HSE06 hybrid DFT gives the Ta$_\text{Hf}$–Y$_\text{Hf}$ pair in HfO$_{2}$ (hafnium(IV) oxide) (Pca2$_{1}$, no. 29) (charge +1, spin 1/2, about C1 symmetry, nucleus: Ta with 7 O at 1.92 to 2.25 Å, part of the defect, 4.84 Å from the atom with the most spin) (remark: transition-metal guests' couplings missed their lab check; the electron may be partly the host's own; the isotropic part lacks core polarization; in a test radical the isotropic part was over 25% off the all-electron value) an axial component b of the ¹⁸¹Ta hyperfine tensor (A∥ = A$_{iso}$ + 2b) of 0.16 MHz.